Calculated properties

- Si: silicon with 1 B and 2 Sb added, and 2 Si removed, structure 91623d: PBEsol energy from the start -0.08 eV